Computed values

## interstitial O near the Al₂O₃/Ga-terminated GaAs(001) interface, 0.5 Å into the GaAs from interface 2, the lower cation-terminated (001) face of GaAs against Al2O3, bonded to 1 As + 1 Ga at charge 0, bonded to 1 Al + 2 Ga at charge -2
DFT-r2SCAN results
remark: one site in one model; a metastable level in HSE06; its depth differs with its charge; the same calculation in HSE06 missed its lab check
ε(-1/-2) − E_VBM, GaAs: 0.07 eV

## interface-adjacent H interstitial at the coherent Al₀.₂₅Ga₀.₇₅As/GaAs(001) heterointerface, 0.1 Å into the GaAs from interface 1, bonded to 1 As + 1 Ga at charge +1, bonded to 1 Ga at charge -1
HISS results
remark: one site in one model; the same calculation in HSE06 missed its lab check
ε(+1/-1) − E_VBM, GaAs: 1.02 eV

## oxygen vacancy (V_O) in the vicinity of the HfO₂/GaAs(110) interface, 4.2 Å into the amorphous HfO2 from interface 1, the upper (110) face of GaAs against HfO2, at a site bonded to 4 Hf
TASK results
remark: one site in one model; one charge is only metastable; the glass itself may hold the carrier; includes a wider rearrangement of the stack; the same calculation in HSE06 missed its lab check
ε(-1/-2) − E_VBM, GaAs: 1.86 eV

## interface-adjacent H interstitial at the coherent In₀.₅Ga₀.₅P/GaAs(001) heterointerface, 7.1 Å into the GaAs from interface 1, bonded to 1 As + 1 Ga at charge +1, bonded to 1 Ga at charge -1
DFT-r2SCAN results
remark: one site in one model; a metastable level in HSE06; the same calculation in HSE06 missed its lab check
ε(0/-1) − E_VBM, GaAs: 0.23 eV